Computed values

ZrTiSi4 (space group F222)
functional: PBE
maximum first-shell bond length around silicon: 3.321 Å

half-Heusler TiNiSi
functional: WC
hole effective mass mh* harmonically averaged over directions: 1.155 m_0